Computed values

| formula | space group | case | functional | remark | result | measured |
|---|---|---|---|---|---|---|
| MgCd2HgTe4 | I-4 | - | r2SCAN+D3(BJ)-ATM | - | theoretical largest eigenvalue gap in the neighborhood of the Fermi level 1.181 eV; theoretical energy gap between occupied and unoccupied states 1.181 eV | - |
| Pd2Ag5 | C2/c | - | EAM (force field) | - | lowest zone-center optical phonon frequency (negative if imaginary) 67.87 cm⁻¹ | - |
| MnO2 | I4/m | (110) surface, 13.7 Å film | r2SCAN | not the ground state | electron affinity χ 7.1 eV | MnO2 (β, P42/mnm): electron affinity 5.29 eV (pyrolytic, n-type, high vacuum after heat treatment) |
| Zr10Ga3Sb3 | P-62m | neutral Zr vacancy (8-fold site), 32-atom cell | mBEEF | - | density of states within about 0.4 eV of the Fermi energy 0.631 states/eV per atom | - |
| Ba5Sr4 | I4/mmm | Va_Ba⁰ center (next to 8 Ba), supercell size: 27 atoms | r2SCAN+SOC | - | density of states within about 0.4 eV of the Fermi energy 1.525 states/eV per atom | - |
| Ta2NbCoWMo4 | Cm | - | PBEsol | - | volume 16 Å3/atom | - |
| MgCd3SeTe3 | P3m1 | (11-20)-oriented surface, slab thickness = 6.8 Å | HSE06 | - | valence band maximum below the vacuum level 6.1 eV | - |
| Ca2Pd4Ge3Si | C222 | Zr_Ca center, sublattice concentration 1/6 | r2SCAN | - | density of states within about 0.4 eV of the Fermi energy 0.435 states/eV per atom | - |
| V6RhGa | Pm-3 | - | HSE06 | - | density of states within about 0.4 eV of the Fermi energy 0.681 states/eV per atom | - |
| Cd2ZnS2Te | Imm2 | - | HSE06 | - | volume 27 Å3/atom | - |
| Hf3NbCN2 | I4mm | Si_C center, sublattice concentration 1/5 | HSE06 | doubtful: it includes the strain energy of another functional's geometry | energy of substitution 4.3 eV | - |
| GeSi3 | Pmmn | (001)-oriented surface, 21.9 Å slab, dangling bonds saturated with H | HSE06 | - | theoretical minimum direct energy gap 1.342 eV | - |
| In3Se4 | C2/m | - | HSE06 | - | theoretical bandgap 0.0 eV | In3Se4 (phase not stated): optical gap 0.55 eV (approximate, self-doped n-type) |
| Zn2Al3 | P-3m1 | (11-20)-oriented surface, slab thickness = 9.8 Å | PBEsol | - | density of states within about 0.2 eV of the Fermi energy 0.403 states/eV per atom | - |
| Nb3Te4 | P63/m | Na_Nb center, sublattice concentration 1/18 | TM | - | density of states within about 0.4 eV of the Fermi energy 0.437 states/eV per atom | - |
| IrNiCuAl3 | P4mm | - | r2SCAN | - | volume 13 Å3/atom | - |
| AgBi2O3F | P21/m | (010)-oriented surface, slab thickness = 7.1 Å | HSE06 | - | theoretical bandgap 3.6 eV | - |
| K2PtTeSe | C2/m | - | MS-PBEl | - | volume 31 Å3/atom | - |
| HgZn2O3 | Fdd2 | (010)-oriented surface, slab thickness = 15.3 Å | r2SCAN | - | electron affinity χ 5.2 eV | - |
| MgCdSTe | I212121 | Va_S⁰ center, pure-element reservoirs, 32-atom supercell | HSE06 | doubtful: it includes the strain energy of another functional's geometry | E_form 3.3 eV | - |
| Be4Sn4P4Bi3Sb | P1 | - | r2SCAN | - | volume 24 Å3/atom | - |
| WMoO4 | P-6m2 | neutral O vacancy (next to 3 Mo), under +2% of biaxial strain in the (0001) plane, 24-atom cell, from the pure elements | r2SCAN | doubtful: it includes the strain energy of another functional's geometry | E_form 4.6 eV | - |
| YMnFeGe2 | I-4m2 | (100)-oriented surface, slab thickness = 3.9 Å | r2SCAN | - | average nearest-neighbor distance ⟨d_NN⟩ 2.499 Å; slab thickness d between the centres of the outermost atoms 2.918 Å; minimum atomic pair distance r_min 2.345 Å | - |
| Pb6Sn2Se2AsTe5 | Cm | two widely spaced dopants | r2SCAN | doubtful | binding energy E_b of the defect pair (negative for attraction) -0.147 eV | - |
| InSbGeTe4 | R3m | isolated sheet, 2-layer | rev-vdW-DF2 | doubtful | electron affinity χ 5.3 eV | - |
| Mn4VFeGe2N2 | I422 | - | LAK | doubtful | net magnetic moment μ 1.5 μ_B/atom | - |
| YCuSi | P4/nmm | Ga substituting for Si, 1 in 8 | LDA | - | density of states within about 0.4 eV of the Fermi energy 0.440 states/eV per atom | - |
| CsGaBiH | P3m1 | (11-20)-oriented surface, slab thickness = 11.3 Å | HISS | doubtful: it includes the strain energy of another functional's geometry | surface energy per unit area 0.3 J/m² | - |
| Ta3TiVC5 | I4mm | Va_C⁰ center (next to 5 Ta and 1 Ti), pure-element reservoirs, 50-atom supercell | HSE06 | doubtful: it includes the strain energy of another functional's geometry | E_form 0.3 eV | - |
| ZnPVO5 | C2/c | Va_P⁰ center, pure-element reservoirs, 32-atom supercell | r2SCAN | - | E_form 4.9 eV | - |
| Pd6CuAl2 | Fmmm | - | BLYP | - | density of states within about 0.2 eV of the Fermi energy 0.321 states/eV per atom | - |
| Ba3Mg6Pt3Ag2Au | Fmm2 | - | PBEsol | - | density of states within about 0.4 eV of the Fermi energy 0.434 states/eV per atom; ΔE_mix vs. I4mm BaMg2PtAu and I4mm BaMg2PtAg 0.110 meV per atom | - |